Zr4GaC2 (space group Cmcm), neutral Zr vacancy (4-fold site), 42-atom cell by DFT-PBEsol → density of states N(E) averaged over approximately E_F ± 0.4 eV 0.527 states/eV per atom
tetragonal VNbB (space group I4/mmm, No. 139), Vac_{B} (q = 0) defect, 30-atom simulation cell by DFT-r2SCAN → density of states N(E) averaged over approximately E_F ± 0.4 eV 0.495 states/eV per atom
hexagonal SnCrO2 (space group P63/mmc, No. 194), Cu_{Cr} defect, 1-in-8 replacement by DFT-PBEsol (remark: doubtful: the run may have ended in a false, metastable or unconverged electronic or spin state) → density of states N(E) averaged over approximately E_F ± 0.4 eV 0.346 states/eV per atom, spin polarization P close to the Fermi level 58.31 %, total spin moment per cell 19.62 μ_B
hexagonal PbPdYb (space group P-62m, No. 189), Au_{Pd} defect (next to 3 Pb and 6 Yb), Au doping level: 5.56% by DFT (LDA) → density of states N(E) averaged over approximately E_F ± 0.4 eV 0.482 states/eV per atom
Ca2Ir4ZnGa3 (space group P-4m2), neutral Ir-on-Zn antisite, 40-atom cell by r2SCAN+D3(BJ) → density of states N(E) averaged over approximately E_F ± 0.4 eV 0.441 states/eV per atom
HfZrCr4 (space group F-43m) by BEEF-vdW → density of states N(E) averaged over approximately E_F ± 0.4 eV 0.832 states/eV per atom
orthorhombic Sc3Te4 (space group Cmmm, No. 65), V_{Sc} (q = 0) defect (site 2 of 2), 28-atom simulation cell by HISS → density of states N(E) averaged over approximately E_F ± 0.4 eV 0.156 states/eV per atom
trigonal SnIr (space group P-3m1, No. 164), Ge_{Sn} defect, 1-in-18 replacement by r2SCAN+SOC → density of states N(E) averaged over approximately E_F ± 0.4 eV 0.423 states/eV per atom
tetragonal Ni4Co3 (space group I4/mmm, No. 139), Zn_{Co} defect (next to 4 Co and 8 Ni), Zn doping level: 16.7% by DFT-PBEsol → density of states N(E) averaged over approximately E_F ± 0.4 eV 1.258 states/eV per atom, spin polarization P close to the Fermi level -58.73 %, total spin moment per cell 12.3 μ_B, max. atomic spin moment m_s 1.702 μ_B
monoclinic Al2CuPt2Ti (space group P2/m, No. 10), V_{Al} (q = 0) defect (next to 2 Al, 2 Cu, 4 Pt and 2 Ti), 36-atom simulation cell by SOGGA → density of states N(E) averaged over approximately E_F ± 0.4 eV 0.522 states/eV per atom
triclinic Cu9Ni3Y (space group P-1, No. 2), Co_{Ni} defect (next to 8 Cu and 2 Ni), 1-in-6 replacement by r2SCAN+rVV10 → density of states N(E) averaged over approximately E_F ± 0.4 eV 0.488 states/eV per atom, spin polarization P close to the Fermi level -11.44 %, total spin moment per cell 2.065 μ_B, max. atomic spin moment m_s 1.726 μ_B
orthorhombic Ga4Ni3IrY2 (space group C222, No. 21), Pt_{Ni} defect (4-fold site), 1-in-9 replacement by HISS → density of states N(E) averaged over approximately E_F ± 0.4 eV 0.417 states/eV per atom
tetragonal ZnSr2Ba2 (space group I4/mmm, No. 139), Ca_{Ba} defect, Ca doping level: 25% by DFT-HSE06 → density of states N(E) averaged over approximately E_F ± 0.4 eV 0.922 states/eV per atom
cubic AlCu7 (space group Fm-3m, No. 225) by DFT (LDA) → density of states N(E) averaged over approximately E_F ± 0.4 eV 0.289 states/eV per atom
hexagonal Co3Si (space group P63/mmc, No. 194), Li_{Co} defect, 1-in-18 replacement by DFT-PBEsol → density of states N(E) averaged over approximately E_F ± 0.4 eV 1.325 states/eV per atom
hexagonal Ga3Pd2RhY3 (space group P-62m, No. 189) by DFT-r2SCAN → density of states N(E) averaged over approximately E_F ± 0.4 eV 0.649 states/eV per atom
trigonal Mo3HfSe2Te6 (space group P3m1, No. 156), Cl_{Te} defect (site 5 of 6), 1-in-24 replacement by HSE12s → density of states N(E) averaged over approximately E_F ± 0.4 eV 0.237 states/eV per atom
tetragonal Nb4TaSe4 (space group I4/m, No. 87) by SCAN+rVV10 → density of states N(E) averaged over approximately E_F ± 0.4 eV 0.494 states/eV per atom
TiNbPd2Si2 (space group Pmn21) by WC (remark: doubtful: the average over energy may be far from the value at the Fermi level itself, and can even change the other way) → density of states N(E) averaged over approximately E_F ± 0.4 eV 0.572 states/eV per atom
L10 IrV (space group P4/mmm, No. 123), Pb_{Ir} defect, 1-in-16 replacement by DFT-r2SCAN → density of states N(E) averaged over approximately E_F ± 0.4 eV 0.869 states/eV per atom
rhombohedral AuPdPt2Mg4 (space group R-3m, No. 166) by DFT-r2SCAN → density of states N(E) averaged over approximately E_F ± 0.4 eV 0.314 states/eV per atom
Zr4AlAs (space group P4/mcc), neutral N interstitial, 24-atom cell by v2-sregTM → density of states N(E) averaged over approximately E_F ± 0.4 eV 0.674 states/eV per atom
tetragonal Sc4CSb2 (space group I4/mmm, No. 139), H_{i} (q = 0) defect, 35-atom simulation cell by DFT-PBEsol → density of states N(E) averaged over approximately E_F ± 0.4 eV 0.680 states/eV per atom
AlNb2C MAX phase (space group P63/mmc, No. 194), Mo_{Al} defect, 1-in-8 replacement by DFT-PBEsol → density of states N(E) averaged over approximately E_F ± 0.4 eV 0.444 states/eV per atom
tetragonal AgAu5 (space group P4/mmm, No. 123) by DFT-HSE06 → density of states N(E) averaged over approximately E_F ± 0.4 eV 0.243 states/eV per atom
orthorhombic palladium monosilicide, Sn_{Si} defect, 1-in-16 replacement by optB88-vdW → density of states N(E) averaged over approximately E_F ± 0.4 eV 0.281 states/eV per atom
Sr2NiPt5Ga8 (space group Cm), middle pair by DFT-HSE06 → density of states N(E) averaged over approximately E_F ± 0.4 eV 0.343 states/eV per atom
cubic SnAg4La (space group F-43m, No. 216), V_{Sn} (q = 0) defect, 24-atom simulation cell by DFT-HSE06 → density of states N(E) averaged over approximately E_F ± 0.4 eV 0.137 states/eV per atom
hexagonal SnGa2Au2 (space group P63/mmc, No. 194), Si_{Ga} defect, 1-in-12 replacement by DFT-HSE06 → density of states N(E) averaged over approximately E_F ± 0.4 eV 0.272 states/eV per atom
orthorhombic Pt3Ti5 (space group Cmmm, No. 65) by DFT-HSE06 → density of states N(E) averaged over approximately E_F ± 0.4 eV 0.761 states/eV per atom
hexagonal Cd2Th (space group P6/mmm, No. 191), In_{Cd} defect, In doping level: 4.17% by DFT-PBEsol → density of states N(E) averaged over approximately E_F ± 0.4 eV 0.694 states/eV per atom
VW2GeSi5 (space group I4mm), neutral Ge-on-Si antisite (site 3 of 5), 36-atom cell by r2SCAN+SOC → density of states N(E) averaged over approximately E_F ± 0.4 eV 0.247 states/eV per atom